DFT results

Within a dielectric-dependent hybrid + spin-orbit coupling, β-Al1.25In0.25Ga0.5O3/β-Ga2O3 on β-Al0.25Ga1.75O3(010) is found to have a CBM of β-Ga₂O₃ relative to β-Al₁.₂₅In₀.₂₅Ga₀.₅O₃ of -0.746 eV, a calculated energy gap of β-Al₁.₂₅In₀.₂₅Ga₀.₅O₃ of 5.965 eV and a calculated energy gap of β-Ga₂O₃ of 5.107 eV.